Simulation summary

According to r2SCAN on r2SCAN+rVV10 geometries, a free-standing (001) film of 6 cation layers cut from monoclinic (P21/c) Hf0.5Zr0.5O2 (Hf and Zr in alternate planes, 2×1 cell, bare, doped with 2 Lu for Hf and 1 O vacancy per 53 Å² cell, dopants in the second cation layer at the face with the lower vacuum level before doping) (remark: not checked against measurements) has a Lu dopant solution energy vs. bixbyite Lu<sub>2</sub>O<sub>3</sub> taken in and monoclinic HfO<sub>2</sub> expelled of 0.496 eV per Lu and a change in the vacuum-level step ΔE<sub>vac</sub> due to doping (high-E<sub>vac</sub> minus low-E<sub>vac</sub> surface, labeled before doping) of -0.61 eV.

According to LDA on r2SCAN+rVV10 geometries, a t-ZrO<sub>2</sub> (101) slab in vacuum (P42/nmc, 6 cation layers) (indexing cell: 3.6 × 3.6 × 5.2 Å, surfaces: bare, defects per 45 Å² cell: 2 Lu_Zr and 1 V_O, dopant position: second cation layer) (remark: not checked against measurements) has a Lu dopant solution energy vs. bixbyite Lu<sub>2</sub>O<sub>3</sub> taken in and monoclinic ZrO<sub>2</sub> expelled of -0.439 eV per Lu and a doping-induced change in the vacuum level difference (dopant-side surface minus opposite surface) of -0.89 eV.